DFT results

Cr2Mn3Al (P4/mmm), at 5 GPa by WC → density of states within about 0.2 eV of the Fermi energy 0.671 states/eV per atom
Lu2IrNi3 (R-3m, #166), constrained to the Sc2IrNi3 lattice by DFT-r2SCAN → density of states within about 0.2 eV of the Fermi energy 0.827 states/eV per atom
LaNiSb2 (P4/nmm, #129), (110) plane strained biaxially by +0.5% by DFT-HSE06 → density of states within about 0.2 eV of the Fermi energy 0.410 states/eV per atom, strain energy 0.552 meV per atom, mean biaxial stress (tension positive) 0.679 GPa
HfTiIn (P4/nmm, #129) by HISS → density of states within about 0.2 eV of the Fermi energy 0.627 states/eV per atom
Hf2MoIn (P4/mmm, #123) by optB86b-vdW → density of states within about 0.2 eV of the Fermi energy 0.566 states/eV per atom, mean carrier speed at the Fermi energy 4.215 10⁵ m/s
ZrPtIn (F-43m, #216) by DFT-PBEsol → density of states within about 0.2 eV of the Fermi energy 1.924 states/eV per atom, mean carrier speed at the Fermi energy 1.638 10⁵ m/s
Ta2NbAsP2 (Amm2), -2% uniaxial strain along [001] by LAK → density of states within about 0.2 eV of the Fermi energy 0.144 states/eV per atom
Sn3Si2 (R-3m) by DFT-r2SCAN → density of states within about 0.2 eV of the Fermi energy 0.029 states/eV per atom